r²SCAN run on IrW3C2 in No. 187 finished: formation energy from the elements = -0.2 eV per atom
r²SCAN run on LiK2CsGe2Si2 in No. 62 finished: formation energy from the elements = -0.3 eV per atom
r²SCAN run on GaFe5Mn2N8 in No. 139 finished: formation energy from the elements = -0.1 eV per atom
r²SCAN+rVV10 run on Sn4O9P2 in No. 121 finished: formation energy from the elements = -1.8 eV per atom
r²SCAN run on ScOsO4 in P2/c finished: formation energy from the elements = -2.2 eV per atom
r²SCAN run on MoY2O5 in No. 62 finished: formation energy from the elements = -3.1 eV per atom
r²SCAN run on TaCo3 in Pmma, no spin finished: formation energy from the elements = 0.1 eV per atom
r²SCAN run on Mo2ThInN5 in No. 3 finished: formation energy from the elements = -0.7 eV per atom
r²SCAN+U run on MnFe3O10P2 in No. 2 finished: formation energy from the elements = -2.1 eV per atom
r²SCAN run on Ni2WV in No. 2 finished: formation energy from the elements = -0.1 eV per atom
r²SCAN+rVV10 run on GeTeSe4 in No. 1 finished: formation energy from the elements = -0.1 eV per atom
r²SCAN run on NbLi5O4 in No. 194 finished: formation energy from the elements = -1.9 eV per atom